| formula | space group | system | method | net spin moment of the cell [μB] | largest spin moment on one atom [μB] |
|---|---|---|---|---|---|
| pyrite-type SnO2 | No. 205 | point defect Rh_Sn, site fraction 1/16 | GGA-PBEsol | 1 | 0.493 |